Simulation summary

Calculations on an O atom (bonded to 2 In, 1 Ga and 1 Zn; 2.70 Å from the defect) at interstitial H (charge +1; as a hydroxyl; nearest metals Zn at 2.4 Å, In at 2.5 Å, In at 2.6 Å, In at 2.7 Å and In at 2.7 Å) in amorphous In-Ga-Zn oxide (In:Ga:Zn = 4:1:1) with LAK on r2SCAN geometries (remark: such values missed their lab check; a learned potential made the glass) yield a ¹⁷O NMR quadrupolar coupling parameter C_Q of -2.10 MHz.